With DFT (r2SCAN), we obtain for orthorhombic As₂HfTe₂Zr (Imm2, No. 44) a worst-axis ρ0λ of 168 ×10⁻¹⁶ Ω m².